A N vacancy paired with a Mg substitutional on Si (VN–MgSi) in β-Si3N4 (charge 0, spin 1/2, on the N site with 3 Si at a mean 1.73 Å, about Cs symmetry, nucleus: Si with 4 N at 1.72 to 1.76 Å, 4.75 Å from the atom with the most spin, mean of 2 alike) was studied in PBEsol on HSE06 geometries (remark: this charge is never the stable one), where its Voronoi atomic spin population ρ equals 0.004 electrons.
Within HSE06, W in an interstitial position (W_i) in Si-I (charge +1, spin 1/2, about C3v symmetry, nucleus: Si with 4 Si at 2.35 to 2.36 Å, 6.09 Å from the atom with the most spin, mean of 6 alike) (remark: sensitive to the k-mesh) is found to have a Voronoi atomic spin population ρ of 0.004 electrons and an atomic p spin population ρp (PAW sphere) of 0.002 electrons.
B on C's site next to F on C's site in 4H-SiC (P63mc) (4H polytype, charge +1, spin 1/2, on the quasi-cubic site of C and the quasi-cubic site of C, about C1 symmetry, nucleus: Si with 3 C at 1.89 to 1.90 Å and 1 B at 1.96 Å, 6.32 Å from the atom with the most spin) was studied in HSE06 (remark: this charge is never the stable one), where its Voronoi atomic spin population ρ equals 0.012 electrons, its site-projected net spin of s character (PAW sphere) equals 0.003 electrons, its atomic p spin population ρp (PAW sphere) equals 0.004 electrons and its d-orbital spin population in the atom's PAW sphere equals 0.001 electrons.
B in an interstitial position (B_i) in monoclinic HfO2 (P21/c) (charge -2, spin 1/2, about C1 symmetry, nucleus: Hf with 7 O at 2.12 to 2.34 Å and 1 B at 2.26 Å, 2.26 Å from the atom with the most spin) was studied in DD-PBE0 on HSE06 geometries (remark: this charge is never the stable one), where its Voronoi atomic spin population ρ equals 0.036 electrons.
A Cu substitutional on Si (CuSi) in sinoite (Si2N2O) (charge -1, spin 1, about C1 symmetry, nucleus: Cu with 1 O at 1.82 Å and 3 N at 1.87 to 1.91 Å, part of the defect and with the most spin) was studied in HSE06, where its Voronoi atomic spin population ρ equals 0.990 electrons, its site-projected net spin of s character (PAW sphere) equals -0.004 electrons, its atomic p spin population ρp (PAW sphere) equals 0.027 electrons and its d-orbital spin population in the atom's PAW sphere equals 0.938 electrons.
A vacancy of In in zinc-blende InP (F-43m) (charge 0, spin 1/2, about Cs symmetry, nucleus: P with 4 In at 2.54 to 2.60 Å, 2.6 Å from the atom with the most spin, mean of 2 alike) was studied in r²SCAN on HSE06 geometries (remark: a lower, rearranged state exists; the state is in doubt), where its Voronoi atomic spin population ρ equals 0.064 electrons.
Within DD-PBE0 on HSE06 geometries, a Cr substitutional on Ga (CrGa) in InGaZnO4 (P2/m) (Ga and Zn ordered in rows, charge +2, spin 1/2, about Cs symmetry, nucleus: In with 6 O at 2.13 to 2.27 Å, 3.61 Å from the atom with the most spin, mean of 2 alike) is found to have a Voronoi atomic spin population ρ of 0.003 electrons.
Within r²SCAN on HSE06 geometries, F in an interstitial position paired with a F substitutional on O (F_i–F_O) in low quartz (SiO2) (charge -1, spin 1/2, about C1 symmetry, nucleus: Si with 3 O at 1.63 to 1.65 Å, with the most spin) (remark: this charge is never the stable one) is found to have a Voronoi atomic spin population ρ of 0.567 electrons.